Simulation summary

Crystal & System & Functional & Remark & Quadrupole coupling C_Q of ¹⁷O [MHz] \\
\hline
amorphous InGaZnO₄ quenched at 270 K/ps & O atom (bonded to 1 In, 1 Ga and 2 Zn; 3.10 Å from the defect) at interstitial H (charge +1; as a hydroxyl; nearest metals Zn at 2.3 Å, In at 2.5 Å, Zn at 2.8 Å, In at 2.9 Å and Zn at 3.1 Å) & LAK on r2SCAN geometries & such values missed their lab check; a learned potential made the glass & 3.12 \\